Calculated properties

Compound & Case & Theory & Remark & Outward kinetic energy left to the HfClO2 once it has escaped (estimated after a recoil of 25.31 eV) [eV] & Outward kinetic energy left to the HfClO2 once it has escaped (estimated after a recoil of 28.02 eV) [eV] \\
\hline
monoclinic HfO2 (-111) slab, initially bare and then modified by exchanging O for 2 Cl (3.1 per nm²) & recoil ejection of HfCl from the surface, collective outward-normal kick to HfCl including bridging ligands, 4 Hf-O, 1 Hf-Cl and 1 Cl-Hf surface bonds, Hf 2.33 Å below the highest atom, 1.31 nm² cell, 0 K & r²SCAN molecular dynamics & not checked against measurements & 1.36 & 4.43 \\